monoclinic K2Ta4Cr2O13 (C2/m, no. 12) was studied in PBE+U, where its E_f equals -2.93 eV per atom. cubic IrMn (Pm-3m, no. 221) was studied in MACE-MPA-0 (machine-learned potential), where its E_f equals -0.21 eV per atom. A free-standing 2D crystal of ordered InSbS0.5Te2.5 was studied in PET-OMat-S (machine-learned potential), where its E_f equals -0.21 eV per atom. Within PET-OMAD-S (machine-learned potential), Ga3PNSb (P3m1) is found to have an E_f of -0.03 eV per atom. Within PBE+D3(BJ), tetragonal MgZrO3 (P4mm, no. 99) is found to have an E_f of -2.84 eV per atom. Within r2SCAN meta-GGA, marcasite-type FeP2 (remark: doubtful: it includes the strain energy of another functional's geometry) is found to have an E_f of -0.43 eV per atom. Measurements on it find a formation enthalpy of -42 kcal/mol (298 K). tetragonal Rb2KVO8 (I-42m, no. 121) was studied in DFT (PBEsol), where its E_f equals -1.39 eV per atom. Tm3Mn4Cd4 (Immm) was studied in DFT (PBE), where its E_f equals 0.10 eV per atom. Within vdW-DF-cx, layered perovskite K2MgF4 is found to have an E_f of -3.32 eV per atom. trigonal ordered PtS0.5SeTe0.5 (P3m1, no. 156) was studied in PBE+D3(BJ), where its E_f equals 0.02 eV per atom. Within rev-vdW-DF2, orthorhombic Ti3Nb2VN6 (Amm2, no. 38) is found to have an E_f of -1.62 eV per atom. Within SevenNet-0 (machine-learned potential), hexagonal Ba2CuTe3 (P-6, no. 174) is found to have an E_f of -0.99 eV per atom. trigonal AuCuSn2 (P-31m, no. 162) was studied in DFT (PBE), where its E_f equals -0.06 eV per atom. hexagonal Ba2AgAuAs2 (P-6m2, no. 187) was studied in MACE-MPA-0 (machine-learned potential), where its E_f equals -0.86 eV per atom. Within DFT (PBE), orthorhombic Ti3W4 (Fmmm, no. 69) is found to have an E_f of 0.00 eV per atom. Within PET-OMat-S (machine-learned potential), trigonal LiAgB2C2 (P-3m1, no. 164) is found to have an E_f of -0.02 eV per atom. trigonal Mg4Sb2O9 (P-3c1, no. 165) was studied in r2SCAN meta-GGA (remark: doubtful: it includes the strain energy of another functional's geometry), where its E_f equals -2.36 eV per atom. Within DFT (PBEsol), rhombohedral LiAsSe2 (R-3m, no. 166) is found to have an E_f of -0.55 eV per atom. Within PBE+D3(BJ), Al2S2Se (P-3m1) is found to have an E_f of -0.83 eV per atom. GaAl4BN6 (P3m1) was studied in DFT (PBEsol), where its E_f equals -1.16 eV per atom. Within DFT (PBEsol), rhombohedral InP (R-3m, no. 166) is found to have an E_f of -0.11 eV per atom. Experimentally, InP (sphalerite, F-43m) has a formation enthalpy of -22 kcal/mol (298 K). Within PET-OMAD-S (machine-learned potential), ZnTiAg2 (Fm-3m) is found to have an E_f of -0.03 eV per atom. Within DFT (PBE), CuGaF4 (Cmmm) is found to have an E_f of -2.04 eV per atom. tetragonal ordered HfGe0.5Si0.5O4 (I-4m2, no. 119) was studied in RPBE (remark: doubtful: it includes the strain energy of another functional's geometry), where its E_f equals -2.59 eV per atom.